Simulation summary

With r2SCAN+rVV10, we obtain for P41212 Ti5Si4(001) on P-6m2 WN(10-10) a work of separation W_sep of 2.69 J m⁻², a shortest distance across the interface of 1.86 Å and a contact potential of -0.67 eV. Calculations on F-43m GaSb(100) on P63cm GdInO3(10-10) with r2SCAN+rVV10 yield a work of separation W_sep of 1.24 J m⁻², a shortest distance across the interface of 1.85 Å and an interface dipole of 0.92 eV. With r2SCAN+rVV10, we obtain for I-42d AgAlSe2(110) on P-3m1 La2O3(0001) a work of separation W_sep of 0.99 J m⁻², a shortest distance across the interface of 1.75 Å and an interface dipole of 1.14 eV. With r2SCAN+rVV10, we obtain for Te₃SeO₈(001) on AlInP₂(100) [zincblende (110)] a work of separation W_sep of 0.76 J m⁻², a shortest distance across the interface of 1.80 Å and an interface dipole of -1.15 eV. With r2SCAN+rVV10, we obtain for Ta₅N₆(101̄2) on Cr₃C₂(001) a work of separation W_sep of 3.45 J m⁻², a shortest distance across the interface of 1.92 Å and a contact potential of -1.35 eV. Calculations on ZrTe₂(0001) on SiO₂(001) [I4̄2d] with r2SCAN+rVV10 (remark: this method failed a lab check: work of separation) yield a work of separation W_sep of 0.49 J m⁻². Calculations on Nb(100) on Ba₃GeO(010) with r2SCAN+rVV10 (remark: this method failed a lab check: work of separation) yield a work of separation W_sep of 1.26 J m⁻². Calculations on δ-NbN(100) on TiSi(210) with r2SCAN+rVV10 yield a work of separation W_sep of 1.86 J m⁻², a shortest distance across the interface of 1.91 Å and a contact potential of -1.28 eV. Calculations on LaTe(100) on AlInAs₂(100) [zincblende (110)] with r2SCAN+rVV10 (remark: this method failed a lab check: work of separation) yield a work of separation W_sep of 0.98 J m⁻². With r2SCAN+rVV10, we obtain for the B-terminated aluminium diboride-structured AlB₂(0001)–Pb(111) interface a work of separation W_sep of 1.44 J m⁻², a W_adh (upper limit 2 × metal surface energy) of 0.93 J m⁻², a θ_c of 0 ° and an interface distance d_int of 2.54 Å. Calculations on P63/m Si3N4(0001) on P63/mmc GaSe(0001) with r2SCAN+rVV10 yield a work of separation W_sep of 0.39 J m⁻², a shortest distance across the interface of 2.76 Å and an interface dipole of 1.38 eV. Calculations on the HfO₂(210) (polar orthorhombic hafnia type)–TiAl(101) interface with r2SCAN+rVV10 (remark: this method failed a lab check: a work of adhesion's change between two substrates) yield a work of separation W_sep of 1.96 J m⁻², a W_adh (upper limit 2 × metal surface energy) of 1.96 J m⁻² and a θ_c of 92 °. Calculations on CoGe(100) on BaBiO₃(111) with r2SCAN+rVV10 (remark: this method failed a lab check: work of separation) yield a work of separation W_sep of 2.11 J m⁻². With r2SCAN+rVV10, we obtain for Cu₂SiSe₃(010) on BaCu₂S₂(100) a work of separation W_sep of 0.86 J m⁻², a shortest distance across the interface of 2.12 Å and an interface dipole of 1.53 eV. Calculations on R-3m RbLaSe2(10-14) on P-3m1 ZrS2(0001) with r2SCAN+rVV10 yield a work of separation W_sep of 0.34 J m⁻², a shortest distance across the interface of 3.39 Å and an interface dipole of -0.66 eV. With r2SCAN+rVV10, we obtain for the ThH2-structured Pt₂Si(100)–Al(111) interface (remark: this method failed its lab check) a work of separation W_sep of 2.93 J m⁻², a W_adh (upper limit 2 × metal surface energy) of 2.06 J m⁻² and a θ_c of 0 °.